gas-phase dissociative ionization e⁻ + 2-C5F8 → C2F5⁺ + CF3CC + 2 e⁻, parent molecule: octafluoro-2-pentyne by ωB97M-V//ωB97X-D3(BJ) → thermochemical threshold energy at 0 K 14.51 eV
non-crystalline InGaZnO$_4$ formed by cooling at 270 kelvin per picosecond, O atom (neighbours Ga at 1.81 Å (which has 3 O), Zn at 2.00 Å (4 O), In at 2.07 Å (6 O); 2.91 Å from the defect) at interstitial H (charge -1; as H on metal; nearest metals Ga at 1.6 Å, Zn at 3.0 Å, In at 3.0 Å, Zn at 3.1 Å and Ga at 3.2 Å) by HSE06 on r2SCAN geometries (remark: such values missed their lab check; a learned potential made the glass; usually not the lowest form at this charge; includes a lasting rearrangement of the glass) → quadrupole coupling C_Q of ¹⁷O 5.54 MHz, field-gradient asymmetry η 0.46
organosilicate glass (SiCOH) with CH3/Si = 2/3 (Si$_{27}$C$_{18}$O$_{45}$H$_{54}$ model), reaction Si-CH3 + NH3 → Si-NH2 + CH4 of one molecule with one Si-CH3 bond, representative scissile bond of 1.84 Å, attacked Si center bearing 3 O and 1 C, departing C bearing 3 H and 1 Si, angled 109°, 110° and 113° from that bond by rev-vdW-DF2 on r2SCAN+rVV10 geometries (remark: the same calculation in r2SCAN+rVV10 missed its lab check on reaction energies; the glass is a bond-switching model) → reaction energy (from the free gas and the empty glass, with the by-product removed to the gas, negative if favourable) -0.63 eV
encounter complex in the gas-phase protolytic reaction of HfCl$_4$ with N$_2$H$_4$ yielding Hf(NH$_2$NH)Cl$_3$ and HCl, total electron spin 0 by ωB97X-D3(BJ) → Hf-Cl distance (bond that the reaction breaks) 2.42 Å, Hf-Cl Mayer bond order (bond that the reaction breaks) 0.91, H-N distance (bond that the reaction breaks) 1.01 Å, H-N Mayer bond order (bond that the reaction breaks) 0.95, Hf-N distance (bond that the reaction forms) 2.34 Å, Hf-N Mayer bond order (bond that the reaction forms) 0.74
the reaction SiH2I2* → SiH2I* + I* on Mo(321) by optB88-vdW//rev-vdW-DF2 (remark: the same calculation in rev-vdW-DF2 missed its lab check; it probably has a faster way to split; no saddle, as the path falls straight to the products; a reactant or product has no intact minimum; further bonds break past the saddle) → energy of the proposed path's top relative to the gas-phase reactant -3.96 eV
one Sc atom on free-standing monolayer 1T-PtSe2 with one Se vacancy in the upper face, where it lands from above by r2SCAN+rVV10 (remark: this method missed its lab check) → height above the sheet's mid-plane 1.19 Å
surface reaction CuH(ads) + H(ads) → Cu(ads) + H$_2$(ads) on Cu(111) by r2SCAN+rVV10//rev-vdW-DF2 (remark: this method puts whole depositions too far uphill) → reaction energy (each species adsorbed separately) 0.46 eV
Σ7 (321)[-111] symmetric tilt grain boundary in fcc Rh by r2SCAN (remark: this method missed its lab check) → grain boundary energy 1.349 J/m², excess volume per area 0.25 Å
wurtzite GaN (11-20) slab model (space group P63mc, 10 cation layers, no substrate), 29 Å² surface cell, 1 HF added to each of the top and bottom faces by r2SCAN on r2SCAN+rVV10 geometries (remark: not checked against measurements; sensitive to the arrangement of H) → magnitude of the difference between its faces' vacuum levels 0.00 eV
hcp Ru(0001) roughened by a half-monolayer strip of its own atoms between two straight steps, step spacing ≈ 14.1 Å, surface cell area 76 Å² by PBEsol + Boltzmann transport (remark: the same calculation in r2SCAN missed its lab check) → diffuseness 1 - p of electron scattering (share of drift momentum lost, 0 if specular) 0.449, added resistivity times thickness per surface of a thick film (averaged over current directions) 3.23 μΩ cm nm, added resistivity times thickness per surface of a thick film (current along [11-20], parallel to the steps) 1.89 μΩ cm nm, added resistivity times thickness per surface of a thick film (current along [1-100], across the steps) 4.55 μΩ cm nm
Ir2Si in Pnma, r2SCAN structure, axes b < a < c by PBEsol + Boltzmann transport with a constant relaxation time (remark: the same calculation in r2SCAN missed its lab check on Hall coefficients for a constant mean free path; a component's sign depends on the scattering that is assumed) → ordinary weak-field Hall coefficient at 295 K (negative if electron-like) (field along a) 4.20 ×10⁻¹⁰ m³/C, ordinary weak-field Hall coefficient at 295 K (negative if electron-like) (field along b) 2.16 ×10⁻¹⁰ m³/C, ordinary weak-field Hall coefficient at 295 K (negative if electron-like) (field along c) 1.23 ×10⁻¹⁰ m³/C, ordinary weak-field Hall coefficient at 295 K (negative if electron-like) (averaged over directions) 2.53 ×10⁻¹⁰ m³/C
aqueous conversion of [RuO3(OH)(H2O)] (trigonal bipyramidal, doublet) to [RuO3(OH)] (tetrahedral, doublet), equation balanced using liquid H2O by ωB97M-V/SMD//B3LYP-D4 with 12 explicit outer waters and a learned potential's vibrations (remark: not checked against measurements; unsure by about 10 kJ/mol; spin-contaminated) → standard Gibbs energy change at 25 °C 8.0 kJ/mol
gaseous SiCpCl3 by PBE0-D3(BJ) → shortest Si-C distance (centre to ligand) 1.872 Å, longest Si-C distance (centre to ligand) 3.561 Å, shortest Si-Cl distance (centre to ligand) 2.028 Å, longest Si-Cl distance (centre to ligand) 2.041 Å, intrinsic atomic orbital charge on the central Si 1.16 e, Bader charge on the central Si 2.89 e
transition state of the gas-phase oxidative addition CoCp(CO) + CH3CH2I → Co(C2H5)CpI(CO), S = 1 pathway by ωB97X-D3(BJ) → magnitude of the imaginary frequency 354 cm-1, Co-H distance (additional bond between the two reactants) 1.79 Å, Co-H Mayer bond order (additional bond between the two reactants) 0.23, total Hirshfeld charge on the first reactant's atoms -0.03 e, net spin population on the first reactant's atoms 2.08
Al(C$_2$H$_5$)Br* → Al(C$_2$H$_5$)* + Br* on the Al-terminated Al$_3$Ti(110) surface by rev-vdW-DF2 → Al-Br distance in the transition state (breaking bond) 3.25 Å, magnitude of the transition state's imaginary frequency (rigid slab) 37 cm-1, net Bader charge on the adsorbate in the transition state -0.74 e, zero-point correction to the forward barrier 0.00 eV
Rh vacancy on Rh-terminated Pnma Rh2Si(100), unreconstructed, termination with the lowest surface energy by r2SCAN (remark: this method missed its lab check on pure metals' adatoms; a lower form of the defect may exist) → migration barrier (along [010]) 0.43 eV, activation energy of diffusion, formation plus migration (along [010], stoichiometric crystal at 300 °C) 0.70 eV
an O vacancy near the interface of amorphous Al2O3 on amorphous In3GaZn2O8, 5.2 Å into the amorphous Al2O3 from interface 1, at a site bonded to 4 Al by HISS (remark: one site in one model; one charge is only metastable; a nearby site is lower; a lower state of another sort isn't counted; a lower structure may be missing; the same calculation in HSE06 missed its lab check) → transition level above valence band of amorphous In3GaZn2O8 (+2/+1) 4.59 eV, transition level above valence band of amorphous In3GaZn2O8 (+2/0) 4.21 eV
substitutional F on the O site in amorphous In-Ga-O (In:Ga = 1:5), 3-fold O site, pre-defect bonds to Ga of 1.84/1.84/1.92 Å by HISS (remark: a learned potential made the glass; not checked against measurements; one site in one model) → reaction energy of filling the O vacancy (negative if favourable) (from ½F2, charge 0 when empty and +1 when filled, Fermi level at the conduction band minimum) -3.42 eV, reaction energy of filling the O vacancy (negative if favourable) (from ½F2, charge +2 when empty and +1 when filled, Fermi level at the conduction band minimum) -6.12 eV
wurtzite AlN alloyed with Sr and Si at 4.17% and 4.17% of the cation sites, respectively, no applied stress, one SQS realization with cell contents Al$_{44}$Sr$_2$Si$_2$N$_{48}$, uniformly poled (one domain) by r2SCAN+rVV10 (remark: this method missed its lab check) → piezoelectric constant d33 5.4 pm/V, piezoelectric constant d31 -2.2 pm/V, piezoelectric constant d15 -3.4 pm/V, piezoelectric constant d33,f of a clamped film (along c) 4.13 pm/V
wurtzite-structure Ga$_{0.75}$Sc$_{0.25}$N with 8.33% of its cation sites occupied by B, unstressed, disorder represented by a single Ga$_{32}$Sc$_{12}$B$_4$N$_{48}$ quasirandom cell by HSE06 (remark: not checked against measurements) → electromechanical coupling kt² 7.0 %
HfI$_4$ adsorption on TiN(111) carrying a complete O overlayer in the positions of the next N plane, coverage 1.08 × 10¹⁴ cm⁻², molecular state by r2SCAN+rVV10 (remark: an idealized termination; at best metastable, as a reacted form is lower in r2SCAN+rVV10; a bond of the surface opens) → shortest bond from adsorbate Hf to surface Ti 3.57 Å, shortest bond from adsorbate I to surface Ti 2.94 Å, shortest bond from adsorbate Hf to surface O 1.99 Å, largest change in Hf-I bond length on adsorption 0.303 Å
hydroxylated monoclinic ZrO$_2$(-111) facet bearing 4.5 bridging OH groups per square nanometer, reaction O-H* + Ru(tmm)(CO)3 → O-Ru(CO)3(tmm·H)* (Ru(tmm)(CO)3 = tricarbonyl(trimethylenemethane)ruthenium) at a full inhibitor layer of butanal (bound by butanal + H* → C4H9O*; 3.0 per nm²), 1.33 nm² slab cell, gas phase at 10 Pa by transition-state theory on optB88-vdW//r2SCAN+rVV10 (remark: not checked against measurements; from a constrained structure, not a true saddle; the product can fall back, so it assumes a further step that takes 1 s; the true top may be higher; with estimated vibrations) → log10 of the net rate per site in s⁻¹, ignoring competing reactions (150 °C) -21.9, log10 of the net rate per site in s⁻¹, ignoring competing reactions (250 °C) -20.3, log10 of the net rate per site in s⁻¹, ignoring competing reactions (350 °C) -19.2
ordered In$_{0.75}$Al$_{0.25}$As in P-43m, cubic, Mg at an interstitial site (Mg$_{i}$), ordered alloy, chemical potentials referenced to the elemental phases by r2SCAN+rVV10 with HSE06 band edges (remark: a lower state may be missing; not checked against measurements) → formation energy with Fermi level in mid gap -0.04 eV, most stable charge with Fermi level in mid gap 2 e
gas-phase dissociative ionization e⁻ + RuMe → Ru⁺ + CH3 + 2 e⁻ by CCSD(T)//ωB97X-D3(BJ) (remark: not checked against measurements; an atom's spin-orbit lowering may be too small) → thermochemical threshold energy at 0 K 9.44 eV
polar orthorhombic (Pca21) ZrO2 with Ba on 3.12% of the cation sites and compensating vacancies on 1.56% of the O sites, (001) film at 0% biaxial strain, one quasi-random Zr31BaO63 cell by LDA (remark: not checked against measurements) → lattice constant a 5.232 Å, lattice constant b 5.017 Å, lattice constant c 5.056 Å
Sr$_2$TiO$_4$ member of the Ruddlesden-Popper homologous series, -0.5% biaxially strained (001) film, I4/mmm structure, axes as in the high-symmetry RP parent cell, a ≤ b by PBEsol (remark: the same calculation in r2SCAN+rVV10 missed its lab check; r2SCAN+rVV10 missed a lab check of how strain shifts anatase's soft mode) → soft-mode frequency along a 139 cm-1, soft-mode frequency along b 139 cm-1, soft-mode frequency along c 212 cm-1, soft-mode share of the ionic permittivity along a 0.71, soft-mode share of the ionic permittivity along b 0.71, soft-mode share of the ionic permittivity along c 0.33
otherwise H-covered Si(001)-2×1, reaction Cl* + H* → HCl(g) (recombinative desorption) at neighbouring atoms of two dimers in one row (Si-Cl and C-H), 2.36 nm² cell by r2SCAN+rVV10 (remark: other bonds change too; the saddle may be that of another motion; the surface rearranged as it relaxed) → Cl-H distance at the transition state (a bond that the reaction forms) 1.28 Å, C-H distance at the transition state (a bond that the reaction breaks) 3.07 Å, Si-Cl distance at the transition state (a bond that the reaction breaks) 4.10 Å, lower bound on the transition state's imaginary frequency 128 cm-1
high-angle Σ5 (210)[001] symmetric tilt GB of fcc Ag by r2SCAN (remark: not checked against measurements) → work of separation 1.65 J/m²
amorphous Si$_3$N$_4$ with 4.3 NH$_2$ and 4.3 NH per 100 Å² of surface, reaction MoOF4 → MoOF3* + F* (opening one of the surface's Si-N bonds), 1.16 nm² slab cell, gas phase at 10 Pa by transition-state theory on optB88-vdW//r2SCAN+rVV10 (remark: r2SCAN+rVV10 missed its lab check on sticking probabilities; an electron probably moves on adsorption; its edge-sharing tetrahedra may be unusually reactive; one patch of a glass that a learned potential made; the product can fall back, so it assumes a further step that takes 1 s; the slab has a lower form) → log10 of the net rate per site in s⁻¹, ignoring competing reactions (150 °C) 1.9, log10 of the net rate per site in s⁻¹, ignoring competing reactions (250 °C) 1.4, log10 of the net rate per site in s⁻¹, ignoring competing reactions (350 °C) -0.2, log10 of the net rate per site in s⁻¹, ignoring competing reactions (450 °C) -1.9
wurtzite-structure AlN with 6.25% of its cation sites occupied by B, σ = 0, Al$_{45}$B$_3$N$_{48}$ SQS (one configuration), homogeneous P reversal, wurtzite → h-BN-like → inverted wurtzite by PBEsol → spontaneous polarization (half the charge switched along c) 137.1 μC/cm²
W(110) (clean surface), full inhibitor layer of butanethiol (bound by BuSH → C4H9* + S* + ½ H2), surface cell area 1.48 nm², 2.7 molecules nm⁻² by r2SCAN+rVV10 (remark: the first product reacted further; this form may be reached only by further steps) → work function 3.39 eV
the gas-phase abstraction Ir(MeCp)(chd) + CH3 → Ir(cyclo[CH2CHCHCHCHCH])(MeCp) + CH4, chd: 1,3-cyclohexadiene by transition-state theory with Eckart tunneling on ωB97M-V//ωB97X-D3(BJ) (remark: not checked against measurements) → log10 of the reaction probability per collision (100 °C, high-pressure limit) -8.7, log10 of the reaction probability per collision (200 °C, high-pressure limit) -7.9, log10 of the reaction probability per collision (300 °C, high-pressure limit) -7.3, log10 of the reaction probability per collision (400 °C, high-pressure limit) -6.9